Simulation summary

Al2InGa3As6 [Cm] | r2SCAN+D3(BJ) (remark: doubtful: it includes the strain energy of another functional's geometry) | energy of mixing from InGaAs2 and AlGaAs2 in the R3m structure -3.022 meV/atom